1. LiUN2 (No. 141), (001) surface, 8.3 Å thick film: PBEsol+SOC (remark: doubtful) density of states within about 0.2 eV of the Fermi level 1.282 states/eV per atom, largest spin moment on one atom 0.690 μB, largest orbital moment on one atom, in size 0.645 μB
2. TiRhCoSn (No. 216), (110) surface, 4.4 Å thick film: rVV10 (remark: not the ground state) density of states within about 0.2 eV of the Fermi level 0.952 states/eV per atom, largest spin moment on one atom 0.000 μB
3. TaNb2W3 (No. 123): DFT (LDA) density of states within about 0.2 eV of the Fermi level 0.673 states/eV per atom
4. VSe2 (No. 187), atomically thin sheet, 2 ML: DFT (LDA) density of states within about 0.2 eV of the Fermi level 0.644 states/eV per atom, spin polarisation near the Fermi level -13.40 %, largest spin moment on one atom 0.720 μB
5. Sc4SiSe3 (I4/mmm), (100) surface, 10.8 Å film: DFT (r2SCAN) density of states within about 0.2 eV of the Fermi level 0.384 states/eV per atom
6. Mg2Zn3Al2, (010) slab, thickness: approx. 10 Å, indexing: ordered cell, substitution: Hg for outermost Mg: DFT (r2SCAN) density of states within about 0.2 eV of the Fermi level 0.361 states/eV per atom
7. Li2PtAl (No. 216), (110) surface, 10.6 Å thick film: DFT (PBEsol) density of states within about 0.2 eV of the Fermi level 0.353 states/eV per atom
8. CaMgYZn (No. 216): AM05 density of states within about 0.2 eV of the Fermi level 0.770 states/eV per atom, mean Fermi velocity 4.064 10⁵ m/s
9. fcc Pd, (311) surface, 10.5 Å thick film: hybrid DFT (HSE06) density of states within about 0.2 eV of the Fermi level 1.112 states/eV per atom
10. Ag5Al3 (No. 160): HISS density of states within about 0.2 eV of the Fermi level 0.279 states/eV per atom
11. Cr4Ru (No. 87), (100) surface, 12.8 Å thick film: rev-vdW-DF2 density of states within about 0.2 eV of the Fermi level 1.160 states/eV per atom
12. Cu2Al3 (No. 164), (11-20) surface, 8.2 Å thick film: DFT (r2SCAN) (remark: doubtful) density of states within about 0.2 eV of the Fermi level 0.232 states/eV per atom